Relaxed structures from a DFT study of the reaction Sc(N(CH3)2)3* → Sc(N(CH3)2)2* + N(CH3)2* on Al/Sc-terminated Al3Sc(111) precovered with 15.3 Al per nm²

They can include metastable forms and reference structures, such as a clean host or a free molecule. Learned potentials proposed many of the starting structures, and made any amorphous part.

A slab (Al115Sc28), relaxed in rev-vdW-DF2 with the first 56 atoms held:
143
Lattice="15.3199 0 0 -7.66 13.2674 0 0 0 27.5" pbc="T T F"
Sc 0 0 6
Al 7.66 0 6
Al 2.736 0.948 6
Al 10.396 0.948 6
Sc 5.471 1.895 6
Al 13.131 1.895 6
Al 0.547 2.843 6
Al 8.207 2.843 6
Al 3.283 3.791 6
Sc 10.943 3.791 6
Al -1.641 4.738 6
Al 6.019 4.738 6
Sc 1.094 5.686 6
Al 8.754 5.686 6
Al -3.83 6.634 6
Al 3.83 6.634 6
Al -1.094 7.581 6
Sc 6.566 7.581 6
Al 1.641 8.529 6
Al 9.301 8.529 6
Sc -3.283 9.477 6
Al 4.377 9.477 6
Al -0.547 10.424 6
Al 7.113 10.424 6
Al -5.471 11.372 6
Sc 2.189 11.372 6
Al -2.736 12.32 6
Al 4.924 12.32 6
Al 6.019 0.316 8.364
Al 13.678 0.316 8.364
Al 1.094 1.264 8.364
Sc 8.754 1.264 8.364
Al 3.83 2.211 8.364
Al 11.49 2.211 8.364
Sc -1.094 3.159 8.364
Al 6.566 3.159 8.364
Al 1.641 4.107 8.364
Al 9.301 4.107 8.364
Sc 4.377 5.054 8.364
Al 12.037 5.054 8.364
Al -0.547 6.002 8.364
Al 7.113 6.002 8.364
Al 2.189 6.95 8.364
Sc 9.848 6.95 8.364
Al -2.736 7.897 8.364
Al 4.924 7.897 8.364
Sc 0 8.845 8.364
Al 7.66 8.845 8.364
Al -4.924 9.793 8.364
Al 2.736 9.793 8.364
Al -2.189 10.74 8.364
Sc 5.471 10.74 8.364
Al 0.547 11.688 8.364
Al 8.207 11.688 8.364
Sc -4.377 12.636 8.364
Al 3.283 12.636 8.364
Al 4.386 0.636 10.7
Al -0.542 1.602 10.724
Al 7.133 1.589 10.709
Sc 2.191 2.525 10.723
Al 4.912 3.507 10.712
Sc 7.649 4.43 10.745
Al 5.458 6.327 10.721
Al 8.219 7.265 10.736
Al -4.38 8.198 10.727
Al -1.625 9.151 10.733
Al 6.011 9.17 10.735
Al -3.825 11.07 10.721
Sc -1.084 12.008 10.741
Al 6.558 11.998 10.716
Al -5.994 12.95 10.697
Sc 12.035 0.633 10.764
Al 9.844 2.522 10.763
Al 12.585 3.469 10.754
Al 0.006 4.429 10.805
Al 2.707 5.381 10.811
Al 10.393 5.353 10.761
Sc -2.193 6.306 10.754
Al 0.547 7.253 10.83
Sc 3.274 8.211 10.784
Al 1.089 10.087 10.772
Sc 8.757 10.109 10.757
Al 3.821 11.05 10.769
Al 1.651 12.944 10.756
Sc 5.501 1.924 12.973
Sc 6.581 7.606 13.032
Sc -3.292 9.492 13.009
Sc -7.597 13.259 12.967
Al 7.632 0.038 13.11
Al 2.787 0.943 13.114
Al 13.193 1.855 13.125
Al 3.292 3.774 13.11
Al 5.983 4.769 13.117
Al -0.582 10.407 13.136
Al -5.436 11.395 13.145
Al 0.575 2.808 13.177
Al 8.211 2.811 13.201
Sc 10.935 3.722 13.161
Al -1.669 4.672 13.181
Al 8.751 5.683 13.182
Al 3.846 6.6 13.216
Al 11.455 6.639 13.169
Al -1.15 7.586 13.172
Al 9.333 8.511 13.179
Al 4.404 9.484 13.198
Al 7.119 10.454 13.16
Sc 2.159 11.363 13.155
Al -2.735 12.348 13.17
Al 4.969 12.303 13.173
Al 10.383 0.907 13.252
Al 1.636 8.551 13.33
Sc 1.034 5.691 13.418
Al 13.846 0.39 15.441
Al 3.924 2.098 15.404
Al 6.435 3.345 15.429
Al 6.091 0.408 15.548
Al 1.33 1.132 15.471
Al -2.795 7.963 15.478
Al 7.819 9.049 15.535
Al -4.828 9.969 15.53
Al -2.193 10.848 15.488
Al 8.36 11.771 15.493
Al 12.874 3.032 15.576
Al 9.089 4.183 15.553
Al 11.481 5.349 15.567
Al 7.44 6.289 15.562
Al 5.23 8.19 15.579
Al 3.113 9.88 15.621
Al 3.732 12.533 15.593
Al 1.12 13.059 15.55
Al 2.595 4.343 15.675
Al 4.958 5.55 15.72
Al -1.264 5.66 15.718
Al 2.707 7.11 15.732
Al 0.064 7.92 15.707
Al 0.46 10.522 15.682
Al 5.79 10.863 15.818
Al -4.229 12.66 15.771
Al 10.575 1.868 15.936
Al 0.137 3.401 15.961
Al 9.856 7.384 16.035
Al 8.089 1.992 16.96
Al 0.933 5.749 17.204
